We ran r2SCAN meta-GGA on CaGaIr$_2$Si (P4/nmm, #129) and found that its total magnetic moment per atom is 0.0 μ_B/atom.
We ran r2SCAN meta-GGA on B$_2$Co$_9$Ge$_4$ (I$\bar{4}$2m, #121) and found that its total magnetic moment per atom is 0.5 μ_B/atom.
We ran optB86b-vdW on 1T-SiTe$_2$ and found that its total magnetic moment per atom is 0.0 μ_B/atom.
When Hf$_5$ScSi$_4$ (Amm2, #38) is calculated with r2SCAN meta-GGA, the total magnetic moment per atom is 0.0 μ_B/atom.
When Ni$_2$O$_5$Sr$_3$ (Immm, #71) is calculated with r2SCAN+U+rVV10, the total magnetic moment per atom is 0.0 μ_B/atom.
When BNZr$_3$ (Cmcm, #63) is calculated with r2SCAN meta-GGA, the total magnetic moment per atom is 0.0 μ_B/atom.
We ran r2SCAN+U on Li$_5$Mn$_6$O$_{12}$ (P1, #1) and found that its total magnetic moment per atom is 0.0 μ_B/atom.
When AlGa$_3$O$_6$ (R$\bar{3}$, #148) is calculated with r2SCANh, the total magnetic moment per atom is 0.0 μ_B/atom.
When La$_2$O$_7$Pb$_4$ (P$\bar{1}$, #2) is calculated with HSE06 hybrid DFT, the total magnetic moment per atom is 0.0 μ_B/atom.
When CdGaSbTe (R3m, #160) is calculated with HSE06+D3, the total magnetic moment per atom is 0.0 μ_B/atom.
When IrTe2 (C2/m) is calculated with r2SCAN meta-GGA, the total magnetic moment per atom is 0.0 μ_B/atom.
When Fe$_5$Sn (Cmmm, #65) is calculated with r2SCAN+rVV10, the total magnetic moment per atom is 2.2 μ_B/atom.
We ran HSEsol on AlB$_2$BiO$_6$ (R$\bar{3}$, #148) and found that its total magnetic moment per atom is 0.0 μ_B/atom.
We ran r2SCAN meta-GGA on Ni$_5$SnZn$_2$ (Cmmm, #65) and found that its total magnetic moment per atom is 0.0 μ_B/atom.
We ran r2SCAN meta-GGA on BaGePd (P2$_1$3, #198) and found that its total magnetic moment per atom is 0.0 μ_B/atom.
We ran r2SCAN+rVV10 on CdSb$_2$Zn (P2$_1$2$_1$2$_1$, #19) and found that its total magnetic moment per atom is 0.0 μ_B/atom.
When Cu$_2$S$_4$SnZn (Pc, #7) is calculated with r2SCAN meta-GGA, the total magnetic moment per atom is 0.0 μ_B/atom.
We ran r2SCAN+rVV10 on Ca$_3$SSe$_2$ (Cc, #9) and found that its total magnetic moment per atom is 0.0 μ_B/atom.
We ran HSE06 hybrid DFT on CaO$_{12}$Sr$_3$Ti$_4$ (Pm, #6) and found that its total magnetic moment per atom is 0.0 μ_B/atom.
When CeFO$_4$V (Pnma, #62) is calculated with r2SCAN+U, the total magnetic moment per atom is 0.0 μ_B/atom.
We ran r2SCAN meta-GGA on MgHg2CdTe4 (I-42m) and found that its total magnetic moment per atom is 0.0 μ_B/atom.
We ran r2SCAN meta-GGA on Dy3Mg8 (R-3m) (remark: 4f moments left out) and found that its total magnetic moment per atom is 0.0 μ_B/atom.
When Ni$_2$SiTi (P6$_3$/mmc, #194) is calculated with r2SCAN meta-GGA, the total magnetic moment per atom is 0.0 μ_B/atom.
We ran r2SCAN meta-GGA on SrSiTeO6 (P312, #149) and found that its total magnetic moment per atom is 0.0 μ_B/atom.